Calculated properties

Within PBEsol on HSE06 geometries, an O vacancy (charge 0; 2.2 Å into the amorphous SiO2 from the interface; nearest its centre are Si at 1.3 Å, Si at 1.4 Å and O at 2.3 Å) in a stack of SiO2 on strained Si0.75Ge0.25(001) lattice-matched in plane to Si (remark: atoms' shifts narrowly missed their lab check; one small model of the interface; the alloy is an ordered stand-in) is found to have an initial-state O 1s binding energy shift due to the defect, for a single atom 3.9 Å from the defect centre of 0.02 eV and an initial-state O 1s binding energy shift due to the defect, for a single atom 4.0 Å from the defect centre of -0.03 eV.

a shorted capacitor of polar (Pca21) HfO2 (001) between Ru(0001) electrodes (8 cation planes thick, hcp Ru strained to fit the film, abrupt single-domain model, polarization counted from cubic fluorite, polarized from bottom to top, with one O moved from the film's outermost layer into the electrode at the bottom interface, one per 79 Å², neutral cell, planes counted from the interface that the polarization points away from) was studied in r²SCAN+rVV10 (remark: not checked against measurements; the electrode is strained by up to 6.4%; the moved atom left the layer that it was put in), where its defect-induced band shift in cation layer 7 with respect to the Fermi level equals -0.02 eV and its defect-induced band shift in cation layer 8 with respect to the Fermi level equals 0.00 eV.

Within r²SCAN on HSE06 geometries, Mg on Si's site next to Si on N's site in β-Si3N4 (P63/m) (charge 0, spin 1/2, on the N site with 3 Si at a mean 1.73 Å, about Cs symmetry, nucleus: N with 3 Si at 1.72 to 1.76 Å, 1.76 Å from the atom with the most spin, mean of 2 alike) (remark: in a test radical the isotropic part was over 25% off the all-electron value) is found to have an a_iso(¹⁴N) of 19.3 MHz and a ¹⁴N anisotropic hyperfine constant b (A∥ = a + 2b) of 2.42 MHz.

CH3COOH/ZrN(100) (clean surface) (molecularly adsorbed at 0.73 per nm²) was studied in r²SCAN+rVV10 (remark: this method missed its lab check; at best metastable, as a reacted form is lower in r2SCAN+rVV10), where its adsorption energy, negative when adsorption is favourable equals -1.76 eV.

Within r²SCAN+rVV10//rev-vdW-DF2, the dissociation of adsorbed SiH3CH3 into adsorbed SiH2CH3 and adsorbed H on the Si-terminated (011) surface of MnP-type RhSi (b < a < c setting) precovered with 10.1 F per nm² (A = 1.58 nm²) (remark: the same calculation in rev-vdW-DF2 missed its lab check on clean surfaces' barriers; the layer has a lower arrangement that the search missed; the surface itself rearranges; counts from the reactant's rearranged layer; may include a further rebuilding of the surface; the barrier may be too low, as DFT didn't follow the whole path; it binds differently on the clean surface) is found to have an E_TS(covered) − E_TS(clean), both relative to the gas phase of -0.25 eV.

Si3H8* on Si-terminated TaSi2(10-12) precovered by N(CH3)2* at 3.9 nm⁻² (A = 1.53 nm²) was studied in rev-vdW-DF2 (remark: this method missed its lab check on clean surfaces; an adsorbed state may be short-lived; it may split as it lands; it binds differently on the clean surface), where its ΔΔE_ads vs. clean surface (positive = weaker binding) equals 0.71 eV.

Within r²SCAN on HSE06 geometries, the complex formed by sulfur replacing nitrogen and calcium replacing gallium in GaN (charge state +1, total spin 1/2, point group approx. Cs) is found to have a total calcium spin population of 0.04 electrons, a total gallium spin population of -0.02 electrons, a total nitrogen spin population of 0.98 electrons and a total sulfur spin population of 0.01 electrons.

a single Au adatom on graphene with its in-plane lattice constant expanded by 3% in both directions was studied in transition-state theory on rev-vdW-DF2 with r²SCAN+rVV10's prefactor (remark: the same calculation in r2SCAN+rVV10 missed its lab check on barriers; only a scale, as the barrier is under 3 kT), where its Γ_hop per path in the easiest direction at 25 °C equals 1.4e+11 s⁻¹, its Γ_hop per path in the easiest direction at 100 °C equals 1.8e+11 s⁻¹, its Γ_hop per path in the easiest direction at 250 °C equals 2.6e+11 s⁻¹ and its Γ_hop per path in the easiest direction at 400 °C equals 3.1e+11 s⁻¹.

Within r²SCAN+rVV10//rev-vdW-DF2, CH3CH2CH2C adsorbed on Al/Cu-terminated η2-CuAl(001) (axes b < c < a) (remark: the same calculation in rev-vdW-DF2 missed its lab check) is found to have a formation energy (reference species: CH4(g), H2(g)) of 3.59 eV.

Within r²SCAN+rVV10 on rev-vdW-DF2 geometries, an ordered monolayer of the carboxylic acid C19H38O2 (R-COOH → RCOO* + H*, R = octadecyl, H* on a surface anion) on bare tetragonal SrTiO3(001), TiO2-ended (1-molecule cell, 3.3 molecules/nm²) (remark: not checked against measurements) is found to have a ΔE_rxn per molecule (vs uncoated surface + gas, negative if favourable) of -3.89 eV.

A Zn atom (bonded to 4 O; 3.82 Å from the defect) at interstitial H (charge -1; as H on metal; nearest metals Ga at 1.6 Å, Zn at 1.9 Å, Zn at 3.1 Å, In at 3.2 Å and In at 3.3 Å) in amorphous In-Ga-Zn-O (In:Ga:Zn = 2:1:3) was studied in DFT-r2SCAN (remark: such values missed their lab check; a learned potential made the glass; usually not the lowest form at this charge; includes a lasting rearrangement of the glass), where its ⁶⁷Zn NQCC (C_Q) equals 30.6 MHz and its EFG asymmetry parameter η equals 0.44.

Cl on C's site next to interstitial O in 4H-SiC (P63mc) (4H polytype, charge +3, on the C site with 4 Si at 1.88 to 1.90 Å, atom: O with 1 C at 1.43 Å and 1 Si at 1.62 Å, part of the defect) was studied in HSE06 ΔSCF on r²SCAN geometries (remark: such values missed their lab check), where its ΔE_B(O 1s) relative to O_C (q = +2) equals -1.14 eV.

An O atom (bonded to 1 In, 1 Ga and 1 Zn; to 2 In, 1 Ga and 1 Zn without the defect; 2.58 Å from the defect) at an O vacancy (charge +2; the missing O was bonded to 1 Ga and 3 Zn; nearest metals Zn at 2.1 Å, Zn at 2.3 Å, Ga at 2.9 Å, Zn at 2.9 Å and Zn at 3.4 Å) in amorphous In-Ga-Zn-O (In:Ga:Zn = 1:1:2) was studied in HSE06 on r²SCAN geometries (remark: such values missed their lab check; a learned potential made the glass), where its ¹⁷O QCC (C_Q) equals 3.89 MHz.

an additional O atom in a-Ru46W28N26 (zero-point energy omitted, average of the model structures) was studied in DFT-r2SCAN (remark: not checked against measurements; the glass itself settled at a site, which makes this unsure; a most stable site has a host atom moved to another place, and a lower one may have been missed; leaves out a cell with no converged saddle; for H in metallic glasses such barriers are mostly above the measured ones; a learned potential made the glass), where its E_a,diff equals 2.11 eV.

An O atom (bonded to 2 In and 1 Ga; 3.98 Å from the defect) at interstitial H (charge -1; as a hydroxyl; nearest metals Ga at 2.6 Å, Ga at 2.7 Å, In at 2.7 Å, In at 2.8 Å and In at 3.2 Å) in amorphous In-Ga-Zn-O (In:Ga:Zn = 3:1:1) was studied in LAK on r²SCAN geometries (remark: such values missed their lab check; a learned potential made the glass; metals trap two of the electrons, and in HSE06 such forms are almost never as stable as charge +1), where its ¹⁷O QCC (C_Q) equals 5.50 MHz.

orthorhombic (oIII, Pca2_1) HfO2 with 1.56% of its oxygen sites left vacant without charge compensation ((001) film, biaxial strain of 0%, Hf32O63 cell, homogeneous reversal via Pbcm in which oxygen passes through the cation planes) was studied in r²SCAN+rVV10, where its mean anion displacement relative to the cations equals 0.691 Å and its path-averaged effective charge of an anion equals -2.05 e.

Zinc replacing indium in ordered In0.25Al0.75P (P-43m) (ordered compound, μ_i set to the pure elements) was studied in r²SCAN with HSE06 band edges (remark: not checked against measurements), where its formation energy for E_F in the middle of the band gap equals 0.30 eV and its energetically most favorable charge state, Fermi level halfway between VBM and CBM equals -1 e.

Within LAK on r²SCAN geometries, an O atom (bonded to 3 In and 1 Zn; 3.68 Å from the defect) at an O vacancy holding one H (charge -1; as H on metal; the missing O was bonded to 3 In and 1 Zn; nearest metals In at 2.0 Å, In at 2.0 Å, Zn at 2.3 Å, In at 2.5 Å and In at 3.7 Å) in amorphous In-Ga-Zn-O (In:Ga:Zn = 5:1:3) (remark: such values missed their lab check; a learned potential made the glass; it may ionize in a larger cell; metals trap two of the electrons, and in HSE06 such forms are almost never as stable as charge +1) is found to have a ¹⁷O QCC (C_Q) of 1.40 MHz.

gaseous GeBr3 (name: tribromogermyl radical) was studied in binary-encounter-Bethe (BEB) theory on G0W0 levels//ωB97X-D3(BJ) (remark: not checked against measurements), where its electron-impact ionisation rate coefficient for Maxwellian electrons at kT = 2 eV equals 5.5e-16 m³/s, its electron-impact ionisation rate coefficient for Maxwellian electrons at kT = 3 eV equals 4.5e-15 m³/s, its electron-impact ionisation rate coefficient for Maxwellian electrons at kT = 5 eV equals 2.8e-14 m³/s and its electron-impact ionisation rate coefficient for Maxwellian electrons at kT = 10 eV equals 1.3e-13 m³/s.

Within r²SCAN+rVV10, a gain peak (mostly the antisymmetric deformation of CH3 bonded to Si) in the infrared difference spectrum (after less before, reacting groups only, field normal to the surface, 20 cm-1 line width) of the step Ge-H* + SiMe3(NMe2) → Ge-SiMe3* + HNMe2 on H/Ge(111) at 1 ML coverage (one H atop each surface Ge) (simulation cell of 1.2 nm²) (remark: not checked against measurements; the product may have lower forms) is found to have an IR intensity increase ΔI per cell, as one line of the same peak height of 3.6 km/mol.

An O atom (neighbours Ga at 1.91 Å (which has 5 O), In at 2.09 Å (6 O), In at 2.11 Å (5 O)) in amorphous indium-gallium oxide (1:1 In:Ga) (defect-free, melt-quenched sample 5, broadened by 1 eV, energy scale aligned to the experimental peak of ZnO) was studied in r²SCAN with half a core hole (remark: such values missed their lab check; a learned potential made the glass), where its leading-edge position of the O K-edge XAS at σ_abs = 0.25 Mb equals 531.56 eV, its center of gravity of the O K-edge absorption from 528 to 548 eV equals 538.88 eV, its energy of the 1st of 2 peaks in the oxygen K-edge X-ray absorption spectrum equals 533.2 eV and its position of the 2nd of 2 oxygen K-edge absorption peaks equals 540.5 eV.

Within DFT-PBEsol, (Mg, Nb):Hf0.5Zr0.5O2, antipolar orthorhombic Pbca, Mg/(all cations) = 6.25%, Nb/(all cations) = 12.5% (0 GPa, Hf13Zr13Nb4Mg2O64 quasirandom supercell, single configuration) (remark: not checked against measurements) is found to have a smallest pseudocubic lattice constant of 4.981 Å, an intermediate edge length of the pseudocubic cell of 5.041 Å and a longest pseudocubic lattice constant of 5.210 Å.

bond cleavage in SiH3N(CH3)2* giving SiH2N(CH3)2* + H* on Si-terminated C54-TiSi2(111) after preadsorption of 5.9 I atoms nm⁻² (A = 1.36 nm²) was studied in RPBE//rev-vdW-DF2 (remark: the layer has a lower arrangement that the search missed; the saddle has no imaginary mode on a rigid slab; the surface itself rearranges; any barrier to entering the layer is left out), where its energy of the activated complex relative to the reactant in the gas phase equals 2.30 eV.

Within r²SCAN+rVV10//rev-vdW-DF2, CHCF on the (100) surface of iridium (remark: the same calculation in rev-vdW-DF2 missed its lab check) is found to have a surface binding energy of the adsorbate, E_b (negative if bound) of -4.82 eV and a formation energy taking CH4(g), HF(g) and H2(g) as reference states of 1.60 eV.